DFT results

Pt₂B in P6₃/mmc, (0001) plane strained biaxially by +0.75% / DFT-PBEsol / average DOS within approximately ±0.2 eV of the Fermi level: 0.575 states/eV per atom / elastic strain energy: 1.713 meV per atom / mean in-plane normal stress in the tension-positive convention: 2.635 GPa
PtIrSi in P4/nmm, using the PtNiSi cell parameters / vdW-DF-cx / average DOS within approximately ±0.2 eV of the Fermi level: 0.410 states/eV per atom
CaScCu₂Ge₂ in P3̄m1 / DFT (r2SCAN) / average DOS within approximately ±0.2 eV of the Fermi level: 0.404 states/eV per atom / polarization-averaged intraband plasma energy: 3.525 eV / ω_p (basal plane): 3.826 eV / Drude plasma energy ħω_p along the c axis: 2.829 eV / ρ_0λ averaged over transport directions: 19.62 10⁻¹⁶ Ω m² / ab-plane ρ × λ: 17.79 10⁻¹⁶ Ω m²
TiRuSi in P-62m / hybrid DFT (HSE06) / average DOS within approximately ±0.2 eV of the Fermi level: 0.390 states/eV per atom